BaMg2F6 (P4/mmm, No. 123) was studied in r²SCAN, where its shear modulus equals 28.8 GPa, its Young's modulus equals 77.1 GPa, its Poisson ratio equals 0.34, its density equals 3.84 g/cm³, its hydrostatic bulk modulus equals 79.5 GPa and its universal anisotropy index equals 0.94.

MnAuZn (P-62m) was studied in r²SCAN, where its computed band gap with spin-orbit coupling equals 0.00 eV.

ScZr2Ti2 (P4/mbm, No. 127) was studied in r²SCAN, where its width of hyperbolic range equals 0.00 eV and its mean interband ε2 from 800 to 2500 nm equals 36.

Within r2SCAN+rVV10, LaBi2 (Cmmm, No. 65) is found to have an electrons per atom (filled shells, La 5d) of 2.1, an electrons per atom (filled shells, La 4f) of 0.2, a band centre from the Fermi level (filled shells, La 4f) of -1.37 eV, an electrons per atom (filled shells, Bi 6s) of 1.7, a band centre from the Fermi level (filled shells, Bi 6s) of -11.01 eV and an electrons per atom (filled shells, Bi 6p) of 3.3.

Within r²SCAN, MgAl (I41/a, No. 88) is found to have a field gradient Vzz (Mg) of -0.67 ×10²¹ V/m², a field gradient's asymmetry (Mg) of 0.60, a quadrupole coupling size (Mg) of 3.20 MHz, a highest NQR line (Mg) of 0.905 MHz, a field gradient Vzz (Al) of 0.66 ×10²¹ V/m² and a field gradient's asymmetry (Al) of 0.79.

Within r²SCAN, ErRhB4 (Pbam, No. 55) is found to have a bulk modulus of 227 GPa.

La2NbIr4Ge3 (P-4m2, No. 115) was studied in r²SCAN, where its shear modulus equals 52.2 GPa, its Young's modulus equals 141 GPa, its Poisson ratio equals 0.36, its density equals 11.8 g/cm³, its hydrostatic bulk modulus equals 163 GPa and its universal anisotropy index equals 0.26.

Ca2PdF6 (Cmce, No. 64) was studied in r²SCAN, where its field gradient Vzz (Ca) equals -1.12 ×10²¹ V/m², its field gradient's asymmetry (Ca) equals 0.65, its quadrupole coupling size (Ca) equals 1.11 MHz and its highest NQR line (Ca) equals 0.227 MHz.

Within r²SCAN, K4ZnPu3O12 (Im-3m, No. 229) is found to have a net magnetic moment of 0.3 μB/atom.

Within HSE06, Pr3OsO7 (Cmcm, No. 63) (remark: 4f levels left out) is found to have a computed least direct gap of 2.47 eV.

MgNiRhZn (F-43m, No. 216) was studied in r²SCAN, where its unscreened plasma energy of free electrons equals 5.40 eV, its lowest plasmon equals 15.45 eV, its plasmonic quality −ε1/ε2 at 633 nm equals 0.32, its sunlight absorbed by an opaque piece equals 39 %, its daylight through a 10 nm film equals 26 % and its mean interband ε2 from 800 to 2500 nm equals 26.

Within r2SCAN+U+rVV10, C5H12MnN2O9 (P-1, No. 2) is found to have an elastic constant (C24) of -8.4 GPa, an elastic constant (C25) of 0.2 GPa, an elastic constant (C26) of 4.4 GPa, an elastic constant (C34) of -24.5 GPa, an elastic constant (C35) of 1.3 GPa and an elastic constant (C36) of 0.6 GPa.

Within r²SCAN, LaZnAl2 (Pnma) is found to have a states at the Fermi level of 0.48 per eV per atom.

Within r2SCAN shifted to the HSE06 gap, CaCr2S4 (Imma, No. 74) is found to have a refractive index at 589 nm (along a) of 3.15, a refractive index at 589 nm (along b) of 3.14 and a refractive index at 589 nm (along c) of 3.06.

ordered Hf0.5Ti1.5N (Amm2, No. 38) was studied in r²SCAN, where its plasma frequency equals 3.76 eV, its rms Fermi velocity equals 3.96 ×10⁵ m/s, its resistivity times mean free path equals 14.1 ×10⁻¹⁶ Ω m², its lowest plasma frequency equals 2.83 eV, its highest plasma frequency equals 5.05 eV and its resistivity times mean free path along best axis equals 7.74 ×10⁻¹⁶ Ω m².

YAg2Sn2 (I4/mmm, No. 139) was studied in r²SCAN, where its electrons per atom (filled shells, Y 4d) equals 2.1, its band centre from the Fermi level (filled shells, Y 4d) equals -2.28 eV, its electrons per atom (filled shells, Ag 4d) equals 9.8, its band centre from the Fermi level (filled shells, Ag 4d) equals -5.47 eV, its electrons per atom (filled shells, Sn 5s) equals 1.4 and its band centre from the Fermi level (filled shells, Sn 5s) equals -8.19 eV.